Simulation summary

When the (001) facet of Nb<sub>2</sub>TaO<sub>6</sub> (P4<sub>2</sub>/mnm) (17.5 Å thick film) is calculated with SG4 (remark: doubtful: it includes the strain energy of another functional's geometry), the surface energy per unit area is 1.2 J m-2.
When the (11-20) facet of lithium borocarbide (LiBC) (P6<sub>3</sub>/mmc) (4.1 Å thick film) is calculated with HSE06@PBE, the calculated direct gap E<sub>g</sub>,dir is 1.159 eV.
When the point defect Lu<sub>Sc</sub> in ScLaP (I4/mmm) (1/10 substitution) is calculated with optB88-vdW (remark: doubtful: it includes the strain energy of another functional's geometry), the energy of substitution is 0.3 eV.
When the point defect Mo<sub>Ta</sub><sup>×</sup> in MoW<sub>4</sub>Nb<sub>2</sub>Ta (Pmmm) (calculated in a cell of 32 atoms) is calculated with r2SCAN+SOC, the electronic DOS in a window of about ±0.4 eV centered on the Fermi energy is 0.476 states/eV per atom.
When the point defect V<sub>As</sub><sup>×</sup> (site 1 of 3) in AuCu<sub>3</sub>La<sub>2</sub>As<sub>4</sub> (P-4m2) (40-atom cell, chemical potentials of the pure elements) is calculated with hybrid DFT (HSE06) (remark: doubtful: it includes the strain energy of another functional's geometry), the ΔE<sub>f</sub> is 0.2 eV.
We ran DFT (r2SCAN) on the point defect Br<sub>O</sub> (6-fold site) in Mg<sub>2</sub>BaO<sub>3</sub> (Immm) (Br doping level: 6.67%) and found that its unit-cell edge length a is 3.646 Å, its lattice constant b is 4.218 Å, its c lattice constant is 11.00 Å, its average distance from the impurity site to the 2 nearest atoms is 2.498 Å and its relative change in volume per atom is 6.602 %.
We ran DFT (r2SCAN) on the (100) surface of ferruccite (NaBF4) (Cmcm) (6.8 Å film) and found that its conduction band minimum below the vacuum level is 1.0 eV.
When Y8As3Te4S (R-3m) is calculated with PET-OMat-S (machine-learned potential), the elastic tensor component C<sub>44</sub> is 53.14 GPa and the polycrystalline Poisson's ratio ν (Hill average) is 0.265.
We ran PET-OMAD-S (machine-learned potential) on Pt<sub>2</sub>K<sub>4</sub>TeSe<sub>3</sub> (Cm) and found that its isotropic aggregate V<sub>S</sub> is 1.561 km s⁻¹ and its Debye temperature Θ<sub>D</sub> from the average sound velocity is 171.2 K.
We ran AM05 on the (100) surface of Ba6Mg5Ag (Cmmm) (9.0 Å film) and found that its electronic DOS in a window of about ±0.2 eV centered on the Fermi energy is 0.960 states/eV per atom.
When the point defect V<sub>In</sub><sup>×</sup> in InZnF<sub>5</sub> (C2/c) (28-atom cell, chemical potentials of the pure elements) is calculated with DFT-PBEsol (remark: doubtful: the cell isn't fully relaxed), the ΔE<sub>f</sub> is 11.7 eV.
When the point defect F<sub>N</sub> (site 1 of 5) in WTa<sub>5</sub>CN<sub>5</sub> (Pm) (1/10 substitution) is calculated with DFT-PBEsol, the energy of substitution is 1.9 eV.
When the (100) facet of In<sub>2</sub>SrI<sub>4</sub> (C2/m) (12.2 Å thick film) is calculated with SevenNet-0 (machine-learned potential), the surface energy per unit area is 0.0 J m-2.
When Al<sub>3</sub>Au<sub>2</sub>AgSc<sub>3</sub> (P31c) is calculated with HISS, the electronic DOS in a window of about ±0.4 eV centered on the Fermi energy is 0.211 states/eV per atom.
When the point defect I<sub>Se</sub> (3-fold site) in Chevrel-phase Mo<sub>3</sub>Se<sub>4</sub> (1/16 substitution) is calculated with DFT (LDA) (remark: doubtful: it includes the strain energy of another functional's geometry), the energy of substitution is -0.3 eV.
We ran MACE-MPA-0 (machine-learned potential) on the point defect Rh<sub>Co</sub><sup>×</sup> in CoRhSrSi<sub>2</sub> (I-4m2) (25-atom cell, chemical potentials of the pure elements) and found that its ΔE<sub>f</sub> is -1.2 eV.
We ran GAM on the (101) facet of silver mercuric iodide (Ag<sub>2</sub>HgI<sub>4</sub>) (I-42m) (17.0 Å thick film) and found that its conduction band minimum below the vacuum level is 4.2 eV.
When the point defect Nb<sub>Hf</sub><sup>×</sup> in NbHf<sub>4</sub>N<sub>4</sub> (I4/m) (36-atom cell, chemical potentials of the pure elements) is calculated with SevenNet-l3i5 (machine-learned potential), the ΔE<sub>f</sub> is 1.2 eV.
We ran r2SCAN+SOC on the point defect V<sub>N</sub><sup>×</sup> (site 4 of 4) in Nb<sub>4</sub>TaCN<sub>4</sub> (I4mm) (calculated in a cell of 50 atoms) (remark: doubtful: the average over energy may be far from the value at the Fermi level itself, and can even change the other way) and found that its electronic DOS in a window of about ±0.4 eV centered on the Fermi energy is 0.358 states/eV per atom.
When the point defect C<sub>i</sub><sup>×</sup> in SnGe<sub>14</sub>C (P3m1) (calculated in a cell of 48 atoms) is calculated with r2SCAN+SOC, the electronic DOS in a window of about ±0.4 eV centered on the Fermi energy is 0.085 states/eV per atom.
We ran PET-MAD-S 1.6 (machine-learned potential) on the point defect V<sub>Ta</sub><sup>×</sup> (11-fold site) in Al<sub>3</sub>Ta<sub>5</sub> (Fmmm) (32-atom simulation cell, Al-rich chemical potentials) and found that its ΔE<sub>f</sub> is 3.0 eV.
We ran BEEF-vdW on full-Heusler Mn<sub>2</sub>TiGe (remark: doubtful: it includes the strain energy of another functional's geometry) and found that its E<sub>f</sub> is -0.3 eV per atom.
When RhPd5 (Cmmm) is calculated with WC, the calculated energy gap is 0.0 eV.
We ran DFT-PBEsol on MoTi<sub>3</sub>C<sub>4</sub> (R-3m) and found that its lowest Γ-point phonon frequency excluding acoustic modes (imaginary reported as negative) is 128.0 cm⁻¹.